Simulation summary

* Ti5NbN6 (C2/m): r²SCAN number of electrons in occupied 3d states per Ti atom 2.5, band center ε_3d − EF of occupied Ti states -4.11 eV, number of electrons in occupied 4d states per Nb atom 3.5, band center ε_4d − EF of occupied Nb states -4.40 eV, number of electrons in occupied 2p states per N atom 4.2, band center ε_2p − EF of occupied N states -5.71 eV
* Cs2PbZn2Se4 (C2/m): r²SCAN+rVV10 number of electrons in occupied 5p states per Cs atom 6.0, DOS-weighted average of E − E_VBM over occupied Cs 5p states -8.71 eV, number of electrons in occupied 6s states per Pb atom 2.0, DOS-weighted average of E − E_VBM over occupied Pb 6s states -6.98 eV, number of electrons in occupied 6p states per Pb atom 1.6, number of electrons in occupied 3d states per Zn atom 10
* tetragonal ErCoGa5 (P4/mmm): r²SCAN number of electrons in occupied 4p states per Ga atom 2.0, band center ε_4p − EF of occupied Ga states -3.79 eV
* monoclinic KVHSe2O7 (P2_1/m): r²SCAN+U number of electrons in occupied 4p states per Se atom 2.1, DOS-weighted average of E − E_VBM over occupied Se 4p states -5.83 eV, number of electrons in occupied 2p states per O atom 4.8, DOS-weighted average of E − E_VBM over occupied O 2p states -3.71 eV
* orthorhombic InPO4 (indium(III) phosphate) (C222_1): r²SCAN number of electrons in occupied 2p states per O atom 4.9, DOS-weighted average of E − E_VBM over occupied O 2p states -2.42 eV
* monoclinic AsTeO5 (C2/c): r²SCAN number of electrons in occupied 4s states per As atom 0.6, band center ε_4s − EF of occupied As states -10.77 eV, number of electrons in occupied 4p states per As atom 1.1, band center ε_4p − EF of occupied As states -6.79 eV, number of electrons in occupied 5s states per Te atom 1.2, band center ε_5s − EF of occupied Te states -9.69 eV
* HfNbV (Imma): r²SCAN number of electrons in occupied 5d states per Hf atom 2.9, band center ε_5d − EF of occupied Hf states -1.24 eV, number of electrons in occupied 4d states per Nb atom 4.5, band center ε_4d − EF of occupied Nb states -1.60 eV, number of electrons in occupied 3d states per V atom 3.8, band center ε_3d − EF of occupied V states -1.21 eV
* Sc4Mn2Ga3C3 (C2/c): r²SCAN number of electrons in occupied 3d states per Sc atom 1.8, number of electrons in occupied 3d states per Mn atom 5.6, band center ε_3d − EF of occupied Mn states -2.47 eV, number of electrons in occupied 4s states per Ga atom 1.2, band center ε_4s − EF of occupied Ga states -6.02 eV, number of electrons in occupied 4p states per Ga atom 2.3
* KCuFe(PO4)2 (P21/c): r²SCAN+U number of electrons in occupied 3p states per K atom 6.0, DOS-weighted average of E − E_VBM over occupied K 3p states -11.34 eV, number of electrons in occupied 3d states per Cu atom 9.2, DOS-weighted average of E − E_VBM over occupied Cu 3d states -3.09 eV, number of electrons in occupied 3d states per Fe atom 5.6, DOS-weighted average of E − E_VBM over occupied Fe 3d states -5.79 eV
* tetragonal Hf2NbBi (P4/mmm): r²SCAN number of electrons in occupied 6p states per Bi atom 3.5, band center ε_6p − EF of occupied Bi states -3.73 eV
* orthorhombic SrFe2Al10 (Cmcm): r²SCAN number of electrons in occupied 3d states per Fe atom 7.1, band center ε_3d − EF of occupied Fe states -1.95 eV, number of electrons in occupied 3p states per Al atom 2.2, band center ε_3p − EF of occupied Al states -3.89 eV
* Y2MgSn (P4/mmm): r²SCAN number of electrons in occupied 4d states per Y atom 2.3, band center ε_4d − EF of occupied Y states -1.71 eV, number of electrons in occupied 5s states per Sn atom 1.4, band center ε_5s − EF of occupied Sn states -7.81 eV, number of electrons in occupied 5p states per Sn atom 3.3, band center ε_5p − EF of occupied Sn states -2.51 eV